Calculated properties

tantalum nickel arsenide TaNi2As2 [P-3m1] by r2SCAN -> density of electronic states g(E) within roughly 0.2 eV on either side of the Fermi level 0.413 states/eV per atom, Drude ħω_p (rms average over x, y and z) 4.193 eV, basal-plane Drude plasma energy ħω_p 4.231 eV, ω_p ∥ c 4.116 eV, direction-averaged resistivity scaling figure of merit (ρ_0λ) 14.95 10⁻¹⁶ Ω m², ab-plane ρ × λ 15.16 10⁻¹⁶ Ω m²